L12 Pd3Ti, +2% (001) biaxial strain, out-of-plane dimension fixed; DFT-r2SCAN; electronic DOS in a window of about ±0.2 eV centered on the Fermi energy: 0.569 states/eV per atom; mean carrier speed at the Fermi energy: 2.132 10⁵ m/s; E(ε) − E(0): 15.12 meV atom⁻¹; average of the two in-plane principal stresses (tension taken as positive): 7.787 GPa
ZnMoTi2 in Fm-3m, no. 225; DFT-r2SCAN; electronic DOS in a window of about ±0.2 eV centered on the Fermi energy: 0.913 states/eV per atom; mean carrier speed at the Fermi energy: 3.189 10⁵ m/s; unscreened plasma energy averaged over polarisation directions: 4.314 eV; orientationally averaged ρλ figure of merit: 8.950 10⁻¹⁶ Ω m²
AlGa2InN2As2 in Pm, no. 6; MGGAC; electronic DOS in a window of about ±0.2 eV centered on the Fermi energy: 0.104 states/eV per atom
infinite-layer CuSrO2, ε = +2.25% along [100], all other strain components zero; DFT-PBEsol; electronic DOS in a window of about ±0.2 eV centered on the Fermi energy: 0.183 states/eV per atom; mean carrier speed at the Fermi energy: 6.631 10⁵ m/s; E(ε) − E(0): 5.159 meV atom⁻¹; applied uniaxial stress (σ > 0 for tension): 5.460 GPa